{"compound": "ordered W0.75Mo0.25Te0.25Se1.75", "space_group": "No. 6", "system": "(001)-plane biaxial strain: +3%, cell clamped out of plane", "method": "GFN1-xTB (tight binding)", "remark": "doubtful: it relaxed to a cell whose proportions differ from the given one's by over 8%", "energy relative to the unstrained cell [meV/atom]": 22.41, "mean in-plane stress, positive in tension [GPa]": 5.747}